Cu3Al2InO6 (C2/m) | revPBE+D3 (remark: doubtful: it includes the strain energy of another functional's geometry) | enthalpy of mixing ΔH_mix from the R-3m end members CuAlO2 and CuInO2: 41.74 meV/atom